Crystal	Case	Method	Remark	Nearest-neighbour distance d_NN of P (neighbour: Si), charge -4 [angstrom]	Displacement of P from the lattice site in charge state -4 [angstrom]
beta-Si₃N₄	P replacing N (PN), 6h lattice site, first shell of 3 Si atoms, mean neighbour separation 1.74 Å	DD-RSH-CAM	this charge state isn't settled	2.14	1.97